Simulation summary

| Crystal | Symmetry | Case | Theory | Workfunction [eV] | experiment |
|---|---|---|---|---|---|
| Hf$_{2}$Si (hafnium silicide) | I4/mcm | (100) face, 6.5 Å thick | DFT (PBEsol) | 3.0 | - |
| NbFe$_{2}$Te$_{3}$ (niobium iron telluride) | P2$_{1}$/m | nanosheet, 2L | hybrid DFT (HSE06) | 4.5 | - |
| CrB-type NbB(100) slab | - | 6.6 Å thick | DFT (PBEsol) | 4.1 | NbB (Cmcm): work function = 3.61 eV (298 K) |
| TiSiC$_{2}$(11$\bar{2}$0) slab | R3m | 4.8 Å thick | DFT (PBEsol) | 4.2 | - |
| HfAg intermetallic | - | (001) slab, thickness of about 13 Å, with substitution of the outermost Hf by Zr | DFT (PBEsol) | 4.1 | - |
| Nb2Ni2GeSi | Pmc21 | (010) surface, 21.3 Å film | r²SCAN+rVV10 | 4.2 | - |
| NbPd3Zn2 | P4/mmm | (110) surface, 8.0 Å film | HSEsol | 4.4 | - |
| MgSc$_{3}$In intermetallic | Cmcm | (110) face, 9.1 Å thick | BEEF-vdW | 3.5 | - |